Computed values

TiTa5C6 (space group C2/m); r2SCAN; volume per atom 11 Å3/atom